{"formula": "ordered Ba0.5Ca0.5I0.25Br1.75", "sg": "Cm, no. 8", "xc": "HSE06+D3(BJ)", "bulk modulus K [GPa]": 16}
{"formula": "PbSn5Te6", "sg": "P-31m, no. 162", "xc": "DFT (PBEsol)", "bulk modulus K [GPa]": 42}
{"formula": "RhTlF6", "sg": "R-3, no. 148", "xc": "HSE06 hybrid DFT", "bulk modulus K [GPa]": 30}
{"formula": "SrLaAgGe", "sg": "F-43m", "xc": "MACE-MPA-0 (machine-learned potential)", "bulk modulus K [GPa]": 44}
{"formula": "Ba2HFI2", "sg": "P-4m2", "xc": "PET-MAD-S 1.6+D3(BJ) (machine-learned potential)", "bulk modulus K [GPa]": 31}
{"formula": "CsLiHgTe2", "sg": "Cmme", "xc": "DFT (PBEsol)", "bulk modulus K [GPa]": 15}
{"formula": "YScIrZn", "sg": "F-43m", "xc": "HSE06 hybrid DFT", "bulk modulus K [GPa]": 111}
{"formula": "RhMoHfTa", "sg": "P4mm, no. 99", "xc": "DFT (PBEsol)", "bulk modulus K [GPa]": 215}